First-principles data

Sc2IrPd (space group No. 225) by r2SCAN meta-GGA → real relative permittivity (n² − k²) at 633 nm -9.1, imaginary part of the relative permittivity at 633 nm 11
MgTaCoIr (space group No. 216), Mössbauer hyperfine parameters of 193Ir by r2SCAN meta-GGA → isomeric shift of iridium referred to Ir metal 1.69 mm/s
Sc2Mn3Co (space group C2/m) by r2SCAN meta-GGA → product of resistivity and electron mean free path along the least favourable axis 20.5 ×10⁻¹⁶ Ω m², spin polarization P of the electric current 15 %
Ca3BiP (space group No. 167) by r²SCAN+rVV10 → n(Bi 6s) per atom summed over filled states 1.8, centroid of the occupied Bi 6s PDOS (E_VBM = 0) -9.92 eV, n(Bi 6p) per atom summed over filled states 4.9, centroid of the occupied Bi 6p PDOS (E_VBM = 0) -1.30 eV, n(P 3p) per atom summed over filled states 5.0, centroid of the occupied P 3p PDOS (E_VBM = 0) -1.98 eV
Sc3Mg12Zr (space group No. 123) by r2SCAN meta-GGA → bare intraband plasma frequency ħω_p 3.76 eV, minimum unscreened plasma energy over polarizations 3.38 eV, ħω of the lowest plasmon 11.79 eV, LSPR quality factor −ε′/ε″ (λ = 633 nm) 0.25, total solar absorptance of an opaque surface 38 %, light transmittance τv of a 10 nm layer 28 %
Pd2IrTe6 (space group No. 12) by r²SCAN+rVV10 → plasma frequency ωp 3.07 eV, root-mean-square Fermi velocity 4.95 ×10⁵ m/s, ρ0 × λ 28.7 ×10⁻¹⁶ Ω m², lowest Drude plasma frequency 1.74 eV, largest principal plasma frequency 3.56 eV, resistivity × MFP along the best axis 21.5 ×10⁻¹⁶ Ω m²
Y2Pd2Cu (space group No. 71) by r2SCAN meta-GGA → product of resistivity and electron mean free path along the least favourable axis 25.8 ×10⁻¹⁶ Ω m²
AgZn3GaS5 (space group No. 1) by r2SCAN meta-GGA → average QTAIM charge of Ag 0.42 e, average QTAIM charge of Zn 0.97 e, average QTAIM charge of Ga 1.34 e, average QTAIM charge of S -0.94 e
Y2TiZnAs2O2 (space group No. 115) by r2SCAN meta-GGA → average QTAIM charge of Y 2.12 e, average QTAIM charge of Ti 1.29 e, average QTAIM charge of Zn 0.16 e, average QTAIM charge of As -1.41 e, average QTAIM charge of O -1.43 e
Sr3Ce2HfN6 (space group C2/m) by r2SCAN meta-GGA → energy above the ground-state hull 21 meV atom⁻¹, cohesive energy Ec 5.49 eV atom⁻¹, density 6.91 g/cm^3, SOC-corrected formation energy -1.453 eV atom⁻¹
SrCu3Ge (space group P4/nmm) by r2SCAN meta-GGA → real relative permittivity (n² − k²) at 633 nm -9.0, imaginary part of the relative permittivity at 633 nm 18
Y2Ag2GeSi (space group P-6m2) by r2SCAN meta-GGA → average QTAIM charge of Y 1.75 e, average QTAIM charge of Ag -0.73 e, average QTAIM charge of Ge -1.04 e, average QTAIM charge of Si -0.99 e